Simulation summary

PBEsol on HSE06 geometries gives Zn on Si's site next to interstitial Na in diamond cubic Si (space group Fd-3m) (charge 0, spin 1/2, about Cs symmetry, nucleus: Si with 4 Si at 2.33 to 2.35 Å, 3.86 Å from the atom with the most spin) (remark: probably depends on the cell's size; the isotropic part lacks core polarization) an A_iso(²⁹Si) of -4.94 MHz and an anisotropic part b of the silicon-29 hyperfine interaction (where A∥ = a + 2b) of -3.28 MHz. r2SCAN on HSE06 geometries gives a Pd_Si center in 4H-SiC (4H polytype, charge +1, spin 1/2, on the hexagonal site of Si, about C3v symmetry, nucleus: Si with 4 C at 1.88 to 1.89 Å, 4.63 Å from the atom with the most spin, mean of 3 alike) (remark: the isotropic part lacks core polarization) an A_iso(²⁹Si) of -4.14 MHz and an anisotropic part b of the silicon-29 hyperfine interaction (where A∥ = a + 2b) of -0.76 MHz.